* TaO (R-3m), at 16 GPa: MACE-MPA-0 (machine-learned potential) lowest optical phonon at the zone centre (negative if imaginary) 281.6 cm⁻¹
* HgZn3STe3 (No. 156), (10-10)-plane biaxial strain: +2.4%: MACE-MPA-0 (machine-learned potential) lowest optical phonon at the zone centre (negative if imaginary) 25.93 cm⁻¹
* CsMgSbBr6 (P312), at 3 GPa: r²SCAN lowest optical phonon at the zone centre (negative if imaginary) -31.73 cm⁻¹, mean electronic relative permittivity 3.751, long-wavelength refractive index (mean over directions) 1.937, birefringence (extraordinary less ordinary index) -0.105
* Hg4ZnS5 (No. 119), uniaxial strain ε = +1% along [100]: optPBE-vdW lowest optical phonon at the zone centre (negative if imaginary) 10.20 cm⁻¹
* ZrPtSe2Te2 (No. 156): r2SCAN+rVV10 lowest optical phonon at the zone centre (negative if imaginary) 26.92 cm⁻¹
* SiGe (Amm2): GGA-PBEsol lowest optical phonon at the zone centre (negative if imaginary) 64.55 cm⁻¹
* AgAl4 (No. 139): vdW-DF-cx lowest optical phonon at the zone centre (negative if imaginary) 61.29 cm⁻¹
* Ni3In2Bi (No. 187): r²SCAN lowest optical phonon at the zone centre (negative if imaginary) 83.19 cm⁻¹